At the r2SCAN level, tetragonal ZnPd5As in P4/mmm shows a formation energy from the elements of -0.43 eV atom⁻¹.
According to r2SCAN shifted to the HSE06 gap, trigonal Pb2TeO6 in P-31c has a calculated blueshift of the absorption onset from the bandgap of 0.46 eV, a lowest photon energy with direct absorption coefficient α_dir ≥ 10 μm⁻¹ of 3.39 eV, an α_dir(589 nm) of 0.00 per μm and an ideal solar cell efficiency for a 0.5 μm thick absorber with direct absorption only of 7.4 %.
According to HSE06, monoclinic chromium(II) fluoride in P21/c has a calculated band gap Eg of 3.73 eV.
According to r2SCAN, hexagonal YBaSi4N7 in P63mc has an energy separation between the two highest valence bands of 0.31 eV.
According to r2SCAN+U, monoclinic MnO5P in C2/c has an occupation n_3d per Mn atom of 4.7, a mean energy of the filled manganese 3d states measured from the valence band edge of -4.29 eV, an occupation n_3p per P atom of 1.0, a mean energy of the filled phosphorus 3p states measured from the valence band edge of -5.05 eV, an occupation n_2p per O atom of 4.9 and a mean energy of the filled oxygen 2p states measured from the valence band edge of -2.96 eV.
According to r2SCAN, orthorhombic Ag6Y5Ca in Cmmm has an interband part of Im ε(ω) at a photon energy of 0.5 eV of 74, an interband part of Im ε(ω) at a photon energy of 0.75 eV of 48, an interband part of Im ε(ω) at a photon energy of 1 eV of 18, an interband part of Im ε(ω) at a photon energy of 1.25 eV of 9.3, an interband part of Im ε(ω) at a photon energy of 1.5 eV of 5.8 and an interband part of Im ε(ω) at a photon energy of 2 eV of 4.5.
According to r2SCAN, orthorhombic Cu2Pd5Ti in Pbam has a volume-normalized absorption cross section of a small nanosphere in water (400–700 nm) of 12 μm²/μm³ and a volume-normalized absorption cross section of a small nanosphere in water (700–1350 nm) of 2.8 μm²/μm³.
According to r2SCAN, triclinic Ag10Ge3S11 in P-1 has a me* (33° from [1−11]) of 0.22 m₀, an electron effective mass along a direction 20° from the reciprocal axis c* of 0.25 m₀ and a me* (7° from [110]) of 0.28 m₀.
At the r2SCAN level, monoclinic Sc6As2S in C2/m shows a logarithmic derivative of the magnetic moment with respect to volume of 1.44 and a K of 80.9 GPa.
According to r2SCAN, hexagonal Zn3Mg6Ba2 in P-62m has a reflectance at 450 nm of 59 %, a reflectance at 550 nm of 61 %, a reflectance at 633 nm of 72 % and a reflectance at 650 nm of 75 %.
At the r2SCAN+U level, TiTaMoO6 in P-31c shows a B0 of 196 GPa.
At the r2SCAN level, tetragonal PtTaTi2N in P4/mmm shows a closest Ti–N contact distance of 2.04 Å, a closest Ta–N contact distance of 2.10 Å and a closest Ta–Pt contact distance of 2.89 Å.
At the r2SCAN level, monoclinic HgGeP2O8 in C2/m shows an energy separation between the two highest valence bands of 0.62 eV.
According to r2SCAN, monoclinic Pd4Ca3Si2 in C2/m has an interband part of Im ε(ω) at a photon energy of 0.5 eV of 60, an interband part of Im ε(ω) at a photon energy of 0.75 eV of 34, an interband part of Im ε(ω) at a photon energy of 1 eV of 26, an interband part of Im ε(ω) at a photon energy of 1.25 eV of 19, an interband part of Im ε(ω) at a photon energy of 1.5 eV of 17 and an interband part of Im ε(ω) at a photon energy of 2 eV of 11.
At the r2SCAN+rVV10 level, Rb2Mn2C12O12·2H2O in P21/c shows a modulus of rigidity (G) of 19.6 GPa, a Young's modulus of 51.0 GPa, a Poisson's ratio (μ) of 0.30, a density of 2.88 g/cm³, a K of 41.0 GPa and a universal elastic anisotropy (AU) of 0.69.
According to r2SCAN+rVV10, monoclinic potassium hexabromotellurate has a mean energy of the filled bromine 4p states measured from the valence band edge of -1.64 eV.
At the r2SCAN level, trigonal Hf6C2N3 in P-31m shows a N(EF) of 0.25 per eV per atom.
At the r2SCAN level, tetragonal Al5Sc4La in P4/mmm shows a calculated band gap Eg of 0.00 eV.
According to r2SCAN+rVV10, cubic IrKCl6 in F-43m has a modulus of rigidity (G) of 5.6 GPa, a Young's modulus of 15.1 GPa, a Poisson's ratio (μ) of 0.35, a density of 3.40 g/cm³, a K of 17.1 GPa and a universal elastic anisotropy (AU) of 2.1.
According to r2SCAN, V6Cr5Mn in Immm has a ρλ product along the least favorable axis of 8.13 ×10⁻¹⁶ Ω m² and a spin polarisation of the current of -30 %.
At the r2SCAN level, rhombohedral Cr3GaMg2S8 in R-3m shows a B/G ratio of 2.38, a longitudinal wave speed cL of 6.38 km s⁻¹, a shear sound velocity of 3.31 km s⁻¹, a Debye velocity of 3.70 km s⁻¹, a Debye temp. of 413 K and a minimum lattice thermal conductivity of 1.0 W/m-K.
According to r2SCAN, tetragonal Ni14FeNb in P4/mmm has a Drude plasma frequency of 3.19 eV, an rms Fermi velocity ⟨v_F²⟩^(1/2) of 1.91 ×10⁵ m/s, an interconnect figure of merit ρλ of 13.0 ×10⁻¹⁶ Ω m², a minimum plasma frequency of 2.55 eV, a largest principal value of ωp of 3.47 eV and a best-axis ρλ of 11.9 ×10⁻¹⁶ Ω m².
According to r2SCAN+rVV10, tetragonal PbTe2 in I4/mcm has a C11 of 63.0 GPa, a C12 of 51.5 GPa, a C13 of 28.7 GPa, a C33 of 57.0 GPa, a C44 of 22.2 GPa and a C66 of 34.5 GPa.
At the r2SCAN+rVV10 level, GaCrSe3 in Cmc21 shows a closest Ga–Se contact distance of 2.36 Å and a closest Cr–Se contact distance of 2.52 Å.